First-principles data

At the PBEsol at r2SCAN's lattice level, C on Si's site next to F on C's site in 4H-SiC in P63mc (4H polytype, charge +2, Cs symmetry) shows a mean separation of the defect's carbon atom from 3 neighbouring carbon atoms of 1.545 Å and an average distance between the defect F atom and 2 neighboring Si atoms of 1.954 Å.